Within r2SCAN, a Ga atom (bonded to 4 O and 1 H; to 4 O without the defect; 1.63 Å from the defect) at an O vacancy holding one H (charge -1; as H on metal; the missing O was bonded to 3 Ga; nearest metals Ga at 1.6 Å, Ga at 1.8 Å, Ga at 2.5 Å, Ga at 3.4 Å and Ga at 3.6 Å) in amorphous In-Ga-O with In:Ga = 1:5 (remark: not checked against measurements; a learned potential made the glass; metals trap two of the electrons, and in HSE06 such forms are almost never as stable as charge +1; without the cell's charged background, about 0.2 eV higher per unit of positive charge; with the core hole its sign may differ) is found to have an initial-state Ga 1s core-level binding energy shift relative to the Ga average in the defect-free film of -0.06 eV and an initial-state Ga 1s core-level shift (CLS) from the same atom's binding energy in the pristine structure of -0.14 eV.

Within r2SCAN, a Ga atom (bonded to 4 O; to 5 O without the defect; 2.22 Å from the defect) at an O vacancy holding one H (charge +1; as H on metal; the missing O was bonded to 1 In and 3 Ga; nearest metals Ga at 1.9 Å, Ga at 1.9 Å, Ga at 2.2 Å, In at 2.3 Å and Ga at 3.4 Å) in amorphous In-Ga-O with In:Ga = 1:2 (remark: not checked against measurements; a learned potential made the glass; without the cell's charged background, about 0.2 eV higher per unit of positive charge; with the core hole its sign may differ) is found to have an initial-state Ga 1s core-level binding energy shift relative to the Ga average in the defect-free film of 0.27 eV and an initial-state Ga 1s core-level shift (CLS) from the same atom's binding energy in the pristine structure of 0.32 eV.

Within r2SCAN, a Ga atom (bonded to 4 O; 3.80 Å from the defect) at interstitial H (charge -1; as H on metal; nearest metals Zn at 1.6 Å, Ga at 1.9 Å, Ga at 2.9 Å, Ga at 2.9 Å and Ga at 3.0 Å) in amorphous Ga-Zn-O with Ga:Zn = 2:1 (remark: not checked against measurements; a learned potential made the glass; usually not the lowest form at this charge; without the cell's charged background, about 0.2 eV higher per unit of positive charge; with the core hole its sign may differ) is found to have an initial-state Ga 1s core-level binding energy shift relative to the Ga average in the defect-free film of -0.16 eV and an initial-state Ga 1s core-level shift (CLS) from the same atom's binding energy in the pristine structure of -0.29 eV.

A Ga atom (bonded to 5 O; 2.48 Å from the defect) at interstitial H (charge +1; as a hydroxyl; nearest metals Ga at 2.5 Å, Ga at 2.5 Å, Ga at 2.8 Å, Ga at 2.9 Å and Ga at 3.2 Å) in amorphous Ga2O3 was studied in r2SCAN (remark: not checked against measurements; a learned potential made the glass; includes a lasting rearrangement of the glass; without the cell's charged background, about 0.2 eV higher per unit of positive charge; with the core hole its sign may differ), where its initial-state Ga 1s core-level binding energy shift relative to the Ga average in the defect-free film equals 0.53 eV and its initial-state Ga 1s core-level shift (CLS) from the same atom's binding energy in the pristine structure equals 0.10 eV.

Within r2SCAN, a Ga atom (bonded to 5 O; 3.81 Å from the defect) at interstitial H (charge -1; as a hydroxyl; nearest metals Ga at 2.3 Å, Zn at 2.6 Å, Ga at 2.6 Å, In at 2.8 Å and Zn at 2.9 Å) in amorphous multicomponent oxide with In, Ga and Zn cations in a mole ratio of 1:4:1 (remark: not checked against measurements; a learned potential made the glass; metals trap two of the electrons, and in HSE06 such forms are almost never as stable as charge +1; includes a lasting rearrangement of the glass; without the cell's charged background, about 0.2 eV higher per unit of positive charge; with the core hole its sign may differ) is found to have an initial-state Ga 1s core-level binding energy shift relative to the Ga average in the defect-free film of 0.36 eV and an initial-state Ga 1s core-level shift (CLS) from the same atom's binding energy in the pristine structure of -0.08 eV.

A Ga atom (bonded to 4 O; 3.78 Å from the defect) at interstitial H (charge +1; as a hydroxyl; nearest metals Ga at 2.4 Å, Ga at 2.4 Å, Zn at 2.5 Å, Zn at 2.6 Å and Zn at 2.9 Å) in amorphous Ga-Zn-O with Ga:Zn = 1:1 was studied in r2SCAN (remark: not checked against measurements; a learned potential made the glass; without the cell's charged background, about 0.2 eV higher per unit of positive charge; with the core hole its sign may differ), where its initial-state Ga 1s core-level binding energy shift relative to the Ga average in the defect-free film equals -0.14 eV and its initial-state Ga 1s core-level shift (CLS) from the same atom's binding energy in the pristine structure equals 0.02 eV.

A Ga atom (bonded to 4 O; 3.37 Å from the defect) at an O vacancy (charge 0; the missing O was bonded to 3 Ga; nearest metals Ga at 1.5 Å, Ga at 1.7 Å, Ga at 2.4 Å, Ga at 3.1 Å and Ga at 3.4 Å) in amorphous Ga-Zn oxide (Ga:Zn = 5:1) was studied in r2SCAN (remark: not checked against measurements; a learned potential made the glass; with the core hole its sign may differ), where its initial-state Ga 1s core-level binding energy shift relative to the Ga average in the defect-free film equals 0.48 eV and its initial-state Ga 1s core-level shift (CLS) from the same atom's binding energy in the pristine structure equals 0.22 eV.

A Ga atom (bonded to 4 O; 3.45 Å from the defect) at interstitial H (charge +1; as a hydroxyl; nearest metals Zn at 2.3 Å, Zn at 2.4 Å, Zn at 2.8 Å, Zn at 2.9 Å and In at 2.9 Å) in amorphous In-Ga-Zn oxide (In:Ga:Zn = 1:3:6) was studied in r2SCAN (remark: not checked against measurements; a learned potential made the glass; without the cell's charged background, about 0.2 eV higher per unit of positive charge; with the core hole its sign may differ), where its initial-state Ga 1s core-level binding energy shift relative to the Ga average in the defect-free film equals 0.24 eV and its initial-state Ga 1s core-level shift (CLS) from the same atom's binding energy in the pristine structure equals 0.05 eV.